Simulation summary

α-cristobalite SiO2(101) surface with 4.9 single silanol groups/nm², reaction O-H* + GeCl4 + NMe3 → O-GeCl3* + NMe3·HCl (first ligand exchange), 1.63 nm² surface cell by r2SCAN+rVV10 => vacuum-referenced highest occupied level of the unreacted slab -8.31 eV, E_LUMO of the slab vs. vacuum (before the step) -1.60 eV, E_HOMO − E_vac of the slab after the reaction step with any gaseous product removed -8.02 eV, energy of the slab's lowest unoccupied state relative to the vacuum level after reaction and removal of any gas-phase product -3.04 eV
Si(110), with one H on each top Si atom, etch step (*Si)(*SiH)2Si• + CF4(g) → (*Si)(*SiH)2SiF + CF3(g) (the dangling bond taking F from CF4), 1.25 nm² cell by r2SCAN+rVV10 (remark: its k-points omit Γ, so the gap may be too wide) => vacuum-aligned HOMO level of the starting slab -5.07 eV, energy of the lowest unoccupied state of the initial slab, referenced to vacuum -3.87 eV, E_HOMO − E_vac of the slab (after the step, any gaseous product desorbed) -5.45 eV